am-InGaZnO₄, O atom (bonded to 2 Ga and 2 Zn at 1.84 to 2.29 Å), defect-free, quenched sample 6 by r2SCAN (remark: such values missed their lab check; a learned potential made the glass) -> ¹⁷O quadrupolar coupling constant C_Q -2.81 MHz, η (EFG) 0.71
Ge(100)-(2×1), with one H on each dimer atom, etch step (*Ge)2(*GeH)GeH + F(g) → (*Ge)2(*GeH)Ge• + HF(g) (F• taking H), 1.28 nm² cell by r2SCAN+rVV10 (remark: not checked against measurements) -> E(separated products) − E(separated reactants) -2.82 eV, final-state energy relative to the separated reactants (products still adsorbed) -3.01 eV, E_des of the gaseous product 0.19 eV